DFT results

SevenNet-0+D3(BJ) (machine-learned potential) gives BiSbS$_2$I$_2$ (space group Pmn2$_1$, No. 31) a shear modulus (VRH average) of 9.04 GPa, a Young's modulus (Voigt–Reuss–Hill average) of 23.90 GPa and a VRH Poisson's ratio of 0.322.